DFT results

| Formula | Space group | System | Theory | Remark | Result |
|---|---|---|---|---|---|
| pentatitanium trisilicide (Ti5Si3) | P6_3/mcm | cleavage on the (0001) plane, Mn5Si3-type structure, cut between atomic planes 1.28 Å apart, with Ti outermost on one side and Ti and Si on the other | r²SCAN | r2SCAN probably overstates the clean faces' magnetism | decohesion stress at 1.05 Å opening without atomic relaxation 20.6 GPa; decohesion stress at 1.4 Å opening without atomic relaxation 15.1 GPa; decohesion stress at 1.9 Å opening without atomic relaxation 9.16 GPa; decohesion stress at 2.6 Å opening without atomic relaxation 4.22 GPa; decohesion stress at 3.6 Å opening without atomic relaxation 1.41 GPa |
| wurtzite AlN | P63mc | Be on Al's site next to a vacancy of N, net spin 0 μB at charge +2 and 1 μB at charge +1 | DD-r2SCAN | such values missed their lab check | emission linewidth at 0 K for electron capture by the +2 charge state 0.56 eV; emission bandwidth at 0 K for hole capture by a center of charge +1 0.56 eV |
| bare AlSb(110) | - | neutral Te atom on Sb's site, surface cell area 1.61 nm² | RPBE//r2SCAN+rVV10 | r2SCAN+rVV10 missed its lab check; may include the trapping of the dopant's carrier; the reference's carrier lies at the surface, so it depends on that one's depth | E_seg (layer 6 → top layer), negative if favorable -0.63 eV; segregation energy from the sixth atomic layer to the second atomic layer, negative if favourable -0.06 eV; E(layer 3) − E(layer 6) -0.26 eV; segregation energy from the sixth to the fourth atomic layer, negative if favourable -0.20 eV |
| CH3OH on Al-terminated Ni2Al3(10-11) | - | - | r2SCAN+rVV10//rev-vdW-DF2 | the same calculation in rev-vdW-DF2 missed its lab check | adsorbate binding energy (negative = attractive) -1.03 eV; energy of formation from CH4(g), H2O(g) and H2(g) 0.25 eV |
| pristine Cu(111) surface | - | reaction Pt(MeCp)Me3 → Pt(MeCp)Me2* + Me* (dissociative adsorption), surface cell area 0.88 nm² | rev-vdW-DF2//r2SCAN+rVV10 | r2SCAN+rVV10 missed its lab check on barriers; a higher saddle may lie on the way; crowded by its periodic images; other bonds change too | reverse activation energy 1.14 eV |
| 4H-carborundum | P6_3mc | nearest-neighbor V_{Si}–Ti_{Si} pair, energetically preferred configuration in each charge state | HSE06 | not checked against measurements | CTL (-2/-3) referenced to the valence band edge, cell volume changed hydrostatically by -1.5% 2.713 eV; CTL (-2/-3) referenced to the valence band edge, cell volume changed hydrostatically by +1.5% 2.698 eV; (-2/-3) charge transition level above the VBM at -2% biaxial strain in the (001) plane 2.836 eV; CTL (-2/-3) from the valence band edge at -1% strain, [100] uniaxial loading, most favourable orientation 2.668 eV; CTL (-2/-3) from the valence band edge at +1% strain, [100] uniaxial loading, most favourable orientation 2.631 eV |
| amorphous In-Ga-O with In:Ga = 1:1 | - | In atom (bonded to 5 O at 2.10 to 2.15 Å), melt-quench model no. 6, without defects | r2SCAN with semicore states | such values missed their lab check, which had only other elements; a learned potential made the glass | nuclear quadrupole interaction constant C_Q(¹¹⁵In) 212 MHz |
| beta-trisilicon tetranitride | - | nearest-neighbor Ge_{Si}–C_{Si} pair, charge -1, spin 1/2, about C1 symmetry, nucleus: Si with 4 N at 1.72 to 1.74 Å, 2.49 Å from the atom with the most spin | PBEsol on HSE06 geometries | - | site spin magnetisation (Voronoi-cell integration) 0.037 electrons |
| amorphous In2O3 | - | In atom (bonded to 5 O; 3.65 Å from the defect) at two interstitial H from a split H2 (charge 0; as one H on metal and a hydroxyl; the metals nearest to either H are In at 1.7 Å, In at 2.7 Å, In at 2.8 Å, In at 2.9 Å and In at 3.2 Å) | r²SCAN | not checked against measurements; a learned potential made the glass; includes a lasting rearrangement of the glass; with the core hole its sign may differ | In 1s binding energy shift in the initial-state approximation, relative to the In mean in the pristine film 0.16 eV; initial-state contribution to the In 1s binding energy shift, referenced to the same atom with no defect present 0.02 eV |
| clean aluminum (111) surface | - | ordered monolayer of the amine C8H19N (R-NH2 → RNH2*, R = octyl), 1-molecule cell, 4.84 molecules/nm² | BEEF-vdW on rev-vdW-DF2 geometries | not checked against measurements; a thicker slab binds a little more weakly | average reaction energy per adsorbate (uncoated surface and gas as reference, negative = favourable) -0.84 eV |
| amorphous phase of In-Ga-Zn-O with 1:3:2 cation stoichiometry | - | Zn atom (bonded to 5 O; 2.88 Å from the defect) at interstitial H (charge +1; as a hydroxyl; nearest metals Zn at 2.3 Å, In at 2.6 Å, Ga at 2.8 Å, Zn at 2.9 Å and Ga at 2.9 Å) | r²SCAN | such values missed their lab check; a learned potential made the glass; includes a lasting rearrangement of the glass | ⁶⁷Zn NQCC (C_Q) -26.8 MHz; electric field gradient asymmetry parameter 0.49 |
| near-interface O vacancy complexed with 2 H atoms at a-SiO2/monolayer MoS2 | - | d_int = 1.8 Å (in a-SiO2, from interface #1) | HSE06+D3(BJ) | one site in one model; includes a wider rearrangement of the stack; the passivant doesn't stay bonded at the defect; not checked against measurements | energy released on binding 2 free H atoms at constant charge +2 3.33 eV |
| *Mo(NH2)(CO)4 → *Mo(CO)4 + *NH2 on β-Mo2N(001) (Mo/N-terminated) | - | - | harmonic transition-state theory on r2SCAN+rVV10//rev-vdW-DF2 | the same calculation in rev-vdW-DF2 missed its lab check on barriers; a bond is so stretched that an adsorbate may be little more than its pieces; a ligand is bound by another atom than usual | log10(k_rev/s⁻¹) at 300 °C, per site at unit coverages 9.5 |
| zinc(II) selenide (ZnSe) | - | Ge_{Zn}, total magnetic moment 0 μB for q = +2 and 1 μB for q = +1 | HISS | such values missed their lab check | emission linewidth at 0 K for electron capture by the +2 charge state 0.29 eV; emission bandwidth at 0 K for hole capture by a center of charge +1 0.26 eV |
| Zr | P63/mmc | C trapped at a vacancy, vacancies in equilibrium, under 1 bar each of CH4 and H2, if no compound forms | r2SCAN+rVV10 on rescaled r2SCAN geometries | not checked against measurements; a site further from the vacancy may bind it more | base-10 logarithm of the solid solubility of carbon at 100 °C in atoms per matrix atom -11.6; base-10 logarithm of the solid solubility of carbon at 400 °C in atoms per matrix atom -3.7 |
| surface reaction CH3CH2OH(ad) → CH2CH2OH(ad) + H(ad) on ethylbenzene-modified Mo(110) (1.7 molecules nm⁻²) | - | 1.75 nm² cell, PhEt: ethylbenzene | RPBE//rev-vdW-DF2 | the search may have missed a lower arrangement of the layer; the clean surface's cell may differ in width | ETS(covered) − ETS(clean), both relative to the gas phase 0.40 eV |
| gallium(III) phosphide (GaP) | - | nearest-neighbor V_{Ga}–N_{P} pair, charge -1, C3v symmetry, local vibrational mode: the highest of 2, 2-fold degenerate | r²SCAN | the cell may be too small | ω_harm 630 1/cm; harmonic mode frequency ω (64-site supercell, Brillouin zone sampled at one point) 652 1/cm; harmonic vibrational frequency with the defect's ¹⁴N replaced by ¹⁵N 610 1/cm |
| β-phase Ga2O3 (C2/m) at a doping level of 1.6×10²¹ cm⁻³ (Re substituting for 4.17% of the Ga atoms) | - | periodic dopant array (neutral), site among 6 O, lattice not relaxed for doping (undoped r2SCAN), Cs point group at the site | r²SCAN | not checked against measurements | average Re nearest-neighbor distance 2.067 Å; shortest Re nearest-neighbor distance 2.019 Å; largest distance from Re to a nearest neighbor 2.117 Å; displacement of the Re atom from its ideal lattice site 0.04 Å; magnetic moment per dopant atom 2.19 μ_B; avg. NN bond length of the replaced host atom (undoped) 1.998 Å |
| low-cristobalite SiO2(101) (single-silanol coverage: 4.9 nm⁻²) | - | band of the skeletal bend at CH bonded to two C and Hf (mixed with the bend of CH bonded to two C and Hf; skeletal bend at Hf bonded to 10 C, Cl and O; the higher in wavenumber of 2 such; 4 modes per cell) at the reacting site before the step O-Hf(C5H5)2Cl* + H2O → O-Hf(C5H5)2(OH)* + HCl (earlier: HfCp2Cl2 binds at O-H and loses Cl as HCl), 1.6 nm² supercell | r2SCAN+rVV10 | not checked against measurements | per-cell infrared absorption intensity for light polarized normal to the surface 2.7 km/mol |
| the reaction HCOOH* → COOH* + H* on Ru(0001) precovered with 2.5 acac per nm² | - | 1.59 nm² cell, acac: acetylacetonate | rev-vdW-DF2 | the saddle is mainly another motion than the bond's breaking | r(C···H) of the scissile bond in the transition structure 1.30 Å; transition-state imaginary-mode wavenumber with immobile slab atoms, sign dropped 37 1/cm; net atomic Bader charges summed over the adsorbate in the transition state -0.45 e; ΔZPE‡ (forward) -0.10 eV |
| amorphous phase of In-Ga-Zn-O with 3:2:1 cation stoichiometry | - | O atom (bonded to 2 In and 1 Ga; to 3 In and 1 Ga without the defect; 2.82 Å from the defect) at interstitial H (charge -1; as a hydroxyl; nearest metals Ga at 2.4 Å, In at 2.5 Å, In at 2.8 Å, In at 3.0 Å and In at 3.6 Å) | r²SCAN | not checked against measurements; a learned potential made the glass; it may ionize in a larger cell; metals trap two of the electrons, and in HSE06 such forms are almost never as stable as charge +1; without the cell's charged background, about 0.2 eV higher per unit of positive charge; with the core hole its sign may differ | O 1s binding energy shift in the initial-state approximation, relative to the O mean in the pristine film -1.04 eV; initial-state contribution to the O 1s binding energy shift, referenced to the same atom with no defect present -0.95 eV |
| a shorted capacitor of wurtzite Ga0.67Sc0.33N (0001) between Si-ended NiSi2(111) electrodes | - | 8 cation planes thick, ordered alloy with zigzag chains of the rarer cation, fluorite-type NiSi2 strained to fit the film, abrupt single-domain model, planes counted from the interface that the polarization points away from | r2SCAN+rVV10 | not checked against measurements | LDOS at EF (cation plane 7) 0.0087 per eV per cation; LDOS at EF (cation plane 8) 0.056 per eV per cation |
| bare monoclinic HfO2(-111) | - | surface Hf atom (bonded to 6 O, and to Cl of the adsorbate; 1.4 Å below the adsorbate-free surface's top heavy atom) beside intact adsorbed Cl2, coverage 0.76 per nm² | r2SCAN ΔSCF on r2SCAN+rVV10 geometries | its lab check passed, but had no case like this; at best metastable, as a reacted form is lower; less sure for a transition metal in a compound | Hf 4f7/2 binding energy shift relative to the substrate peak 0.06 eV; initial-state component of the Hf 4f7/2 binding energy shift with respect to the substrate line 0.01 eV; final-state (screening) contribution to the Hf 4f7/2 binding energy shift from the substrate line 0.05 eV |
| HfF4 (-111) | - | reaction Hf* + 4 F* + 3 HNMe2(g) → Hf vacancy + HfF(NMe2)3(g) + 3 HF(g) at a top Hf atom (originally bonded to 6 F), surface unit cell of 1.78 nm² | RPBE//r2SCAN+rVV10 | r2SCAN+rVV10 missed its lab check on which materials etch | overall reaction energy per removed atom 4.92 eV |